| Crystal | System | Functional | Remark | Result |
|---|---|---|---|---|
| low-density a-InGaZnO4 (ρ = 5.53 g/cm³) | O atom (neighbours Ga at 1.85 Å (which has 4 O), Ga at 1.87 Å (4 O), Zn at 1.96 Å (4 O)), pristine, quenched model 4, 1 eV broadening, energies calibrated against the measured ZnO peak | r2SCAN with a full core hole | not checked against measurements; a learned potential made the glass | oxygen K-edge photoabsorption cross section at peak 1 of 2 1.09 Mb; σ_abs at O K-edge peak 2 of 2 0.58 Mb |
| a-InGaZnO (In:Ga:Zn = 5:1:6) | O atom (neighbours Zn at 1.96 Å (which has 5 O), Zn at 2.05 Å (4 O), In at 2.16 Å (6 O), In at 2.24 Å (5 O)), pristine, quenched model 1, 1 eV broadening, energies calibrated against the measured ZnO peak | LAK with a full core hole on r2SCAN geometries | not checked against measurements; a learned potential made the glass | oxygen K-edge photoabsorption cross section at peak 1 of 3 0.90 Mb; σ_abs at O K-edge peak 2 of 3 0.90 Mb; O K-edge NEXAFS cross section at the 3rd of 3 maxima 0.39 Mb |
| amorphous indium zinc oxide with an atomic In:Zn ratio of 1:1 | O atom (neighbours Zn at 1.89 Å (which has 4 O), Zn at 1.98 Å (4 O), In at 2.04 Å (6 O), In at 2.15 Å (6 O)), pristine, quenched model 4, 1 eV broadening, energies calibrated against the measured ZnO peak | r2SCAN with a full core hole | not checked against measurements; a learned potential made the glass | oxygen K-edge photoabsorption cross section at peak 1 of 2 0.95 Mb; σ_abs at O K-edge peak 2 of 2 1.08 Mb |
| a-InGaZnO (In:Ga:Zn = 2:1:1) | O atom (neighbours In at 2.06 Å (which has 5 O), In at 2.13 Å (6 O), In at 2.15 Å (5 O); 2.97 Å from the defect) at an O vacancy (charge +2; the missing O was bonded to 1 In and 2 Ga; nearest metals In at 2.1 Å, Ga at 2.6 Å, Ga at 2.7 Å, Zn at 3.2 Å and In at 3.3 Å), broadening of 1 eV, energy axis shifted so the ZnO peak matches experiment | LAK with a full core hole on r2SCAN geometries | not checked against measurements; a learned potential made the glass | oxygen K-edge photoabsorption cross section at peak 1 of 3 0.90 Mb; σ_abs at O K-edge peak 2 of 3 0.88 Mb; O K-edge NEXAFS cross section at the 3rd of 3 maxima 0.42 Mb |
| a-InGaZnO (In:Ga:Zn = 1:3:6) | O atom (neighbours Ga at 1.86 Å (which has 4 O), Zn at 1.95 Å (4 O), Zn at 2.00 Å (3 O), Zn at 2.24 Å (4 O); 2.69 Å from the defect) at an O vacancy (charge 0; the missing O was bonded to 4 Zn; nearest metals Zn at 1.6 Å, Zn at 1.7 Å, Zn at 1.8 Å, Zn at 1.9 Å and Zn at 2.7 Å), broadening of 1 eV, energy axis shifted so the ZnO peak matches experiment | r2SCAN with a full core hole | not checked against measurements; a learned potential made the glass | oxygen K-edge photoabsorption cross section at peak 1 of 3 1.31 Mb; σ_abs at O K-edge peak 2 of 3 0.79 Mb; O K-edge NEXAFS cross section at the 3rd of 3 maxima 0.48 Mb |
| amorphous indium gallium oxide with an atomic In:Ga ratio of 1:1 | O atom (neighbours Ga at 1.87 Å (which has 4 O), Ga at 1.89 Å (5 O), In at 2.02 Å (5 O)), pristine, quenched model 3, 1 eV broadening, energies calibrated against the measured ZnO peak | LAK with a full core hole on r2SCAN geometries | not checked against measurements; a learned potential made the glass | oxygen K-edge photoabsorption cross section at peak 1 of 5 0.91 Mb; σ_abs at O K-edge peak 2 of 5 0.93 Mb; O K-edge NEXAFS cross section at the 3rd of 5 maxima 0.73 Mb; cross section at the 4th of 5 maxima in the O K-edge XANES 0.36 Mb; cross section at the 5th of 5 maxima in the O K-edge XANES 0.38 Mb |
| a-InGaZnO (In:Ga:Zn = 4:2:3) | O atom (of a hydroxyl; neighbours Zn at 2.00 Å (which has 4 O), In at 2.13 Å (6 O), In at 2.22 Å (6 O); H at 1.026 Å; 1.03 Å from the defect) at interstitial H (charge +1; as a hydroxyl; nearest metals Zn at 2.2 Å, Zn at 2.6 Å, In at 2.6 Å, In at 2.7 Å and In at 2.8 Å), broadening of 1 eV, energy axis shifted so the ZnO peak matches experiment | LAK with a full core hole on r2SCAN geometries | not checked against measurements; a learned potential made the glass | O K-edge XANES peak cross-section (only peak) 1.29 Mb |
| amorphous In-Ga oxide (In:Ga = 3:1) | O atom (of a hydroxyl; neighbours Ga at 2.12 Å (which has 5 O), In at 2.23 Å (5 O), In at 2.25 Å (5 O); H at 0.989 Å; 0.99 Å from the defect) at interstitial H (charge +1; as a hydroxyl; nearest metals In at 2.4 Å, Ga at 2.6 Å, In at 2.7 Å, In at 2.9 Å and Ga at 3.2 Å), 1 eV broadening, energy scale calibrated to ZnO's measured peak | r2SCAN with half a core hole | not checked against measurements; a learned potential made the glass | oxygen K-edge photoabsorption cross section at peak 1 of 2 0.83 Mb; σ_abs at O K-edge peak 2 of 2 1.52 Mb |